First-principles data

Within r²SCAN, trigonal TlAs$_2$O$_6$ (P$\bar{3}$1m, No. 162) is found to have a specific isochoric heat capacity c$_v$ at T = 298 K of 0.352 J/g·K.

Within r²SCAN, orthorhombic InP$_4$N$_7$ (Pmn2$_1$, No. 31) is found to have a root mean square displacement (RMSD) of In along the crystallographic a axis at 298 K of 0.102 Å, an rms displacement of In along the b axis at 298 K of 0.148 Å, a u$_{rms}$ of In along c at 298 K of 0.127 Å, a root mean square displacement (RMSD) of P along the crystallographic a axis at 298 K of 0.054 Å, an rms displacement of P along the b axis at 298 K of 0.055 Å and a u$_{rms}$ of P along c at 298 K of 0.053 Å.

rhombohedral AuGaS$_2$ (R$\bar{3}$m, No. 166) (at T = 300 K) was studied in r²SCAN, where its median phonon mean free path for heat conduction equals 63 nm, its median group velocity v$_g$ of the heat carriers equals 2.8 km s⁻¹ and its median heat-carrier lifetime equals 22 ps.

Within r²SCAN, omega-phase Zr (at T = 600 K) (remark: metallic, and in good metals electrons carry most of the heat; by r2SCAN, their part is 18 W/(m K) at 300 K; the lattice part leaves out scattering by electrons, so may be too high) is found to have an a-axis lattice thermal conductivity of 4.1 W/m·K, a LTC along the b-axis of 4.1 W/m·K and a LTC along the c-axis of 8.7 W/m·K.

Within HSE06 with spin–orbit coupling, free holes in monoclinic Be$_2$Sn$_2$As$_3$P (C2, No. 5) is found to have a (PF/τ)_max (300 K, abs(S) ≥ 100 μV/K) of 6.0 ×10¹⁰ W/(m K² s), a (PF/τ)_max (600 K, abs(S) ≥ 100 μV/K) of 23 ×10¹⁰ W/(m K² s) and a (PF/τ)_max (900 K, abs(S) ≥ 100 μV/K) of 51 ×10¹⁰ W/(m K² s).

Within HSE06 with spin–orbit coupling, electrons in Ag2HgSiSe3S (Cm) is found to have a (PF/τ)_max (300 K) of 2.6 ×10¹⁰ W/(m K² s), a (PF/τ)_max (600 K) of 11 ×10¹⁰ W/(m K² s) and a (PF/τ)_max (900 K) of 24 ×10¹⁰ W/(m K² s).

Within r²SCAN, monoclinic SrBiCuS$_3$ (P2$_1$/m, No. 11) (remark: without LO-TO splitting) is found to have a top zone-centre optical mode of 283 1/cm.

As2TeSe2 (R-3m) was studied in HSE06 with spin–orbit coupling, where its a-axis electrical conductivity per relaxation time σ/τ of the undoped material at 300 K equals 0.00024 ×10¹⁸ per Ω m s, its a-axis electrical conductivity per relaxation time σ/τ of the undoped material at 600 K equals 0.10 ×10¹⁸ per Ω m s, its a-axis electrical conductivity per relaxation time σ/τ of the undoped material at 900 K equals 0.99 ×10¹⁸ per Ω m s, its intrinsic σ/τ along c at 300 K equals 0.00015 ×10¹⁸ per Ω m s, its intrinsic σ/τ along c at 600 K equals 0.057 ×10¹⁸ per Ω m s and its intrinsic σ/τ along c at 900 K equals 0.53 ×10¹⁸ per Ω m s.

Within r²SCAN, monoclinic K$_3$Cr$_{11}$S$_{18}$ (C2/m, No. 12) (remark: without LO-TO splitting) is found to have a top zone-centre optical mode of 389 1/cm.

Electrons in Ca2CrN3 (P-1) was studied in r2SCAN with spin–orbit coupling (remark: The undoped crystal's own electrons and holes change the coefficient by 10 μV/K or more up to 10¹⁹ per cm³ at 900 K, and the second set's often at heavier doping and lower temperature too. Those values hang on the gap, and on giving electrons and holes the same relaxation time. r2SCAN usually makes a gap too narrow. HSE06 gives these bands a gap of 2.04 eV), where its absolute Seebeck coefficient S(T = 600 K) at doping level N = 1e+18 cm⁻³ equals -720 μV K⁻¹, its absolute Seebeck coefficient S(T = 600 K) at doping level N = 1e+19 cm⁻³ equals -523 μV K⁻¹, its absolute Seebeck coefficient S(T = 600 K) at doping level N = 1e+20 cm⁻³ equals -326 μV K⁻¹ and its absolute Seebeck coefficient S(T = 600 K) at doping level N = 1e+21 cm⁻³ equals -140 μV K⁻¹.

orthorhombic BaSn$_2$O$_3$ (Cmcm, No. 63) was studied in r²SCAN, where its maximum polar-mode LO frequency ω$_{LO}$ equals 679 1/cm.

Within r²SCAN, Heusler Co2FeGe (Fm-3m) (at 300 K) is found to have a median phonon mean free path for heat conduction of 23 nm, a median group velocity v$_g$ of the heat carriers of 2.5 km s⁻¹ and a median heat-carrier lifetime of 9.3 ps.